InBPBi in Pmm2 by revTPSS -> density of states within about 0.2 eV of the Fermi level 0.470 states/eV per atom, mean Fermi velocity 6.781 10⁵ m/s
MnZn$_3$ in Pm$\bar{3}$m, lattice parameters set to MnNi$_3$ values by DFT (r2SCAN) -> density of states within about 0.2 eV of the Fermi level 0.409 states/eV per atom, mean Fermi velocity 5.913 10⁵ m/s, spin polarisation near the Fermi level -8.38 %, largest spin moment on one atom 2.671 μB [measured: unstrained MnZn3 (α): ordered moment 2.5 μB (for Mn, neutron diffraction)]
MgH2 in Fm-3m by DFT (LDA) -> density of states within about 0.2 eV of the Fermi level 0.088 states/eV per atom
Hf$_2$Cu in Fd$\bar{3}$m by DFT (r2SCAN) -> density of states within about 0.2 eV of the Fermi level 0.821 states/eV per atom
WP2 in C2/m, +3% uniaxial strain along [001] by r2SCAN+rVV10 -> density of states within about 0.2 eV of the Fermi level 0.200 states/eV per atom
TiNbC in P3m1 by DFT-PBE -> density of states within about 0.2 eV of the Fermi level 1.017 states/eV per atom, mean Fermi velocity 2.513 10⁵ m/s
fluorite-type cobalt disilicide in Fm$\bar{3}$m, +3% (001) biaxial strain, out-of-plane dimension fixed by DFT-PBE -> density of states within about 0.2 eV of the Fermi level 0.384 states/eV per atom, mean Fermi velocity 6.861 10⁵ m/s, energy relative to the unstrained cell 25.46 meV/atom, mean in-plane stress, positive in tension 9.996 GPa
rock-salt titanium nitride in Fm$\bar{3}$m, +2% (110) biaxial strain, out-of-plane dimension fixed by LDA (VWN) -> density of states within about 0.2 eV of the Fermi level 0.430 states/eV per atom, mean Fermi velocity 6.894 10⁵ m/s
Pt2Mo-type VNi$_2$ in Immm, -1.5% (100) biaxial strain, out-of-plane dimension fixed by MS2 (remark: doubtful: the average over energy may be far from the value at the Fermi level itself, and can even change the other way) -> density of states within about 0.2 eV of the Fermi level 0.831 states/eV per atom
LuGaGe in Imma, lattice parameters set to LuGaSn values by DFT-PBE -> density of states within about 0.2 eV of the Fermi level 0.540 states/eV per atom
HfNb$_3$Si$_4$ in Pmmm, at p = 8 GPa by DFT-PBEsol -> density of states within about 0.2 eV of the Fermi level 0.475 states/eV per atom
CaF2-type nickel disilicide by DFT (LDA) -> density of states within about 0.2 eV of the Fermi level 0.295 states/eV per atom, mean Fermi velocity 6.776 10⁵ m/s
PtFe in Pm$\bar{3}$m, lattice parameters set to CoFe values by DFT (r2SCAN) -> density of states within about 0.2 eV of the Fermi level 0.868 states/eV per atom, mean Fermi velocity 4.502 10⁵ m/s, spin polarisation near the Fermi level -79.82 %, largest spin moment on one atom 2.915 μB [measured: unstrained PtFe (chemically ordered): ordered moment 2.8 μB (for Fe, neutron diffraction)]
CuPt-ordered InGaSb$_2$, +2% (11$\bar{2}$0) biaxial strain, out-of-plane dimension fixed by DFT-PBEsol -> density of states within about 0.2 eV of the Fermi level 0.034 states/eV per atom, energy relative to the unstrained cell 8.372 meV/atom, mean in-plane stress, positive in tension 2.027 GPa
WMo in Cmme, biaxial ε$_∥$ = -2%, (010) plane by DFT (LDA) -> density of states within about 0.2 eV of the Fermi level 0.539 states/eV per atom, mean Fermi velocity 7.288 10⁵ m/s
AlAg in Cmmm, lattice parameters set to IrAg values by DFT (LDA) -> density of states within about 0.2 eV of the Fermi level 0.308 states/eV per atom, mean Fermi velocity 10.70 10⁵ m/s
WTi$_2$ in I4/mmm by DFT (r2SCAN) -> density of states within about 0.2 eV of the Fermi level 1.584 states/eV per atom, mean Fermi velocity 2.835 10⁵ m/s
niobium nitride in F$\bar{4}$3m, lattice parameters set to HfN values by DFT-PBE -> density of states within about 0.2 eV of the Fermi level 0.783 states/eV per atom
TaNbN$_2$ in Pmm2, biaxial ε$_∥$ = +3%, (001) plane by DFT (r2SCAN) -> density of states within about 0.2 eV of the Fermi level 0.041 states/eV per atom
cupric oxide in P4$_2$/mmc, +4.5% (100) biaxial strain, out-of-plane dimension fixed by DFT-PBE -> density of states within about 0.2 eV of the Fermi level 0.566 states/eV per atom, mean Fermi velocity 2.919 10⁵ m/s
bismuth antimonide in P6$_3$/mmc by PBE+D4 -> density of states within about 0.2 eV of the Fermi level 0.453 states/eV per atom, mean Fermi velocity 7.350 10⁵ m/s, energy relative to the P2/m structure 67.06 meV/atom
VTi$_3$Si$_2$Ge$_2$ in Pm by DFT-PBE -> density of states within about 0.2 eV of the Fermi level 0.534 states/eV per atom
Cu2FeSnS4 in I-42m by DFT (LDA) -> density of states within about 0.2 eV of the Fermi level 0.451 states/eV per atom, spin polarisation near the Fermi level -31.58 %, largest spin moment on one atom 2.743 μB
Zr2Ti3N5 in C2/m, at 1.5 GPa by SCAN -> density of states within about 0.2 eV of the Fermi level 0.399 states/eV per atom